First-principles data

BaTiS2 (space group P21/m) by r2SCAN => largest atomic moment 1.00 μB, magnetisation 0.00 T, size of the spin polarisation at Fermi level 0.0 %, lead of parallel spins over the best other order -358 meV per magnetic atom
Li2EuCd (space group Fm-3m) by r2SCAN => largest atomic moment 6.99 μB, magnetisation 0.00 T, size of the spin polarisation at Fermi level 0.0 %, lead of parallel spins over the best other order -48.5 meV per magnetic atom